Simulation summary

MACE-MPA-0 (machine-learned potential) predicts that Al4GaB5P8As2 (Cm, No. 8) has a volume of 16 Å³/atom.

LDA predicts that La2CuGa4Al3 (P-4m2, No. 115) (remark: doubtful: the average over energy may be far from the value at the Fermi level itself, and can even change the other way) has a density of states within about 0.4 eV of the Fermi level of 0.298 states/eV per atom.

HSE06 gives Cl substituting for C (site 3 of 8) in 24R-SiC (R3m) (3.12% Cl) (remark: doubtful) a calculated widest gap near the Fermi level of 1.412 eV, a net spin moment of the cell of 0.000 μB and a largest spin moment on one atom of 0.000 μB. As measured, undoped SiC (24R, R3m) has a band gap of 2.73 eV (8 K, exciton energy gap).

PBEsol+SOC gives the (100) surface of Rb2CrCl4 (rubidium tetrachlorochromate(II)) (I4/mmm, No. 139) (5.0 Å film) an electron affinity of 3.8 eV.

HSE06 predicts that a neutral missing O atom in KAgO2 (Pmmm, No. 47) (32-atom cell, from the pure elements) (remark: doubtful: it includes the strain energy of another functional's geometry) has a defect formation energy of 1.3 eV.

r2SCAN predicts that Ti2Ga5(100) surface (P4/mbm, No. 127) (9.0 Å film) has a mean distance to the nearest neighbour of 2.633 Å, a distance between the film's outermost nuclei of 8.134 Å and a shortest distance between two atoms of 2.459 Å.

r2SCAN+SOC gives Mg2Pd4AuBi (R-3m) a density of states within about 0.4 eV of the Fermi level of 0.373 states/eV per atom.

SCAN predicts that Ga at the Ge position in spinel magnesium orthogermanate (1 in 8) (remark: doubtful: it includes the strain energy of another functional's geometry) has a substitution energy of 2.1 eV.

HSEsol predicts that Sc6SiSe3S2(010) surface (C2/m, No. 12) (16.8 Å film) has a calculated band gap of 0.0 eV.

LDA predicts that Cl at the Se position in Sc2CuSe4 (I4_1/amd, No. 141) (1 in 16) (remark: doubtful: it includes the strain energy of another functional's geometry) has a substitution energy of -1.8 eV.

LDA gives HfMoSb4(010) surface (Cm, No. 8) (5.4 Å film) a work function of 4.5 eV.

PBEsol+U predicts that antifluorite Li6CoO4 has a calculated widest gap near the Fermi level of 2.637 eV and a calculated gap between filled and empty levels of 2.637 eV.

PBEsol gives Sc5Pd4Zn (P4/mmm, No. 123) (remark: without LO-TO splitting) a top optical phonon of 248 cm-1.

WC predicts that MgCoO3(10-11) surface (R-3, No. 148) (8.1 Å film) (remark: doubtful: it includes the strain energy of another functional's geometry) has a surface energy of 2.0 J/m2.

PBEsol predicts that Hf4CuZn(101) surface (P4/mcc, No. 124) (7.9 Å film) has a work function of 3.9 eV.

TM predicts that CaNi2In2 (C2/m, No. 12) has a density of states within about 0.2 eV of the Fermi level of 0.642 states/eV per atom.

PBEsol gives IrSiTe (P2_1/c, No. 14) a calculated band gap of 1.0 eV.

PBE0 predicts that S at the O position (site 4 of 4) in BaRuO4 (P2_1/c, No. 14) (1 in 16) has a calculated widest gap near the Fermi level of 2.432 eV, a calculated gap between filled and empty levels of 2.432 eV, a net spin moment of the cell of 8 μB and a largest spin moment on one atom of 0.957 μB.

mBEEF predicts that a neutral Pd-on-Pt antisite in PtPd4Cu3 (Pmma, No. 51) (32-atom cell, from the pure elements) (remark: doubtful: it includes the strain energy of another functional's geometry) has a defect formation energy of 0.1 eV.

MACE-MPA-0 (machine-learned potential) gives Co4BC (Fdd2, No. 43) (remark: doubtful: it relaxed to a cell whose proportions differ from the given one's by over 8%) a volume of 9 Å³/atom.

r2SCAN+SOC predicts that the (11-20) surface of ScInSe2 (R3m) (5.7 Å film) (remark: doubtful: it includes the strain energy of another functional's geometry) has a surface energy of 0.5 J/m2.

r2SCAN gives Ta at the Y position in Y2CuGeBi (P6_3/mmc, No. 194) (1 in 12) a density of states within about 0.4 eV of the Fermi level of 0.316 states/eV per atom.

r2SCAN predicts that a (001) film of MoPt6Ni5 (about 11 Å thick ({110} on the underlying tetragonal axes), with Pd for the outermost Ni) has a density of states within about 0.2 eV of the Fermi level of 0.863 states/eV per atom, a spin polarisation near the Fermi level of -42.36 % and a largest spin moment on one atom of 0.931 μB.

HSE06 gives AgCu5(010) surface (Cmmm, No. 65) (10.9 Å film) (remark: doubtful: it includes the strain energy of another functional's geometry) a surface energy of 1.4 J/m2.